Simulation summary

Crystal & Space group & System & Theory & Remark & Density of states N(E) averaged over approximately E$_{F}$ ± 0.4 eV [states/eV per atom] \\
\hline
Ba2Ga3Sn5 & P-4m2 & neutral Ba vacancy, 30-atom cell & HISS & - & 0.333 \\
antiperovskite Sc3InN & Pm-3m & - & WC & - & 0.476 \\
tetragonal ordered Pd$_{2}$ZnSn$_{0.5}$Ge$_{0.5}$ & P4/mmm, tetragonal & substitutional Ni impurity at the Zn site (8-fold site), substitution level 1/8 & PBEsol & - & 0.427 \\
orthorhombic BNi$_{2}$Pt & Cmcm, orthorhombic & neutral interstitial O atom, simulation box of 24 atoms & PBEsol+U & - & 0.456 \\
HfFeNiSi2 & I-4m2 & Sb substituting for Si, 1 in 10 & SCAN & - & 0.538 \\
tetragonal AlPt$_{9}$Sn$_{2}$ & P4/mmm, tetragonal & neutral Sn vacancy defect, simulation box of 24 atoms & HSE06 & - & 0.503 \\
Ta4NiAl & P4/mcc & Ga substituting for Al, 1 in 4 & PBEsol & - & 0.746 \\
orthorhombic Ru$_{6}$SbTi$_{5}$ & Immm, orthorhombic & neutral Ru vacancy defect (next to 6 Ru, 2 Sb and 6 Ti), simulation box of 24 atoms & HSE06 & doubtful: the average over energy may be far from the value at the Fermi level itself, and can even change the other way & 0.082 \\